Task: estimate the r2SCAN+SOC result for the (110) surface of tetragonal Sn₄CdTe₅ (I4/mmm) (9.4 Å thick layer) (remark: doubtful: it includes the strain energy of another functional's geometry).
Answer: E_surf 0.23 J/m2